DFT results

orthorhombic hafnium(IV) silicate (HfSiO4) [Fmmm], -1.6% [010] uniaxial strain by PBEsol -> hole effective mass m_h* harmonically averaged over directions 1.800 m0, strain energy E_s 1.019 meV per atom, uniaxial normal stress (compression negative) -0.814 GPa
cubic SnInNi2 [Fm-3m], +2% (001) biaxial strain, out-of-plane dimension fixed by PBE -> ⟨d_NN⟩ 2.778 Å, shortest In–neighbor distance in the first coordination shell 2.778 Å, distance from In to its farthest first-shell neighbor 2.778 Å